We ran RPBE//rev-vdW-DF2 on the reaction Ru(chd)(CO)3* → Ru(CO)3* + chd* on Ru(0001) precovered with 7.5 CO per nm² (1.59 nm² cell, chd: 1,3-cyclohexadiene) (remark: the barrier may be too high, as the path starts above the reactants' lowest state; the path may rise further; only an estimate, as no saddle converged; the reactant is unbound in this method, so this means little) and found that its transition-state energy relative to the adsorbed reactant is 3.02 eV. We ran rev-vdW-DF2 on the reaction Rh(cod)(Cp)* → Rh(Cp)* + cod* on Rh(211) precovered with 7.9 O per nm² (1.78 nm² cell, cod: 1,5-cyclooctadiene) (remark: this method missed its lab check on clean surfaces' barriers; the surface itself rearranges; the layer rearranges into a higher form than its reference, and a lower one may exist; an adsorbate's ring lies on the surface, and has nearly left its metal; DFT didn't follow the whole path) and found that its transition-state energy relative to the adsorbed reactant is 1.04 eV.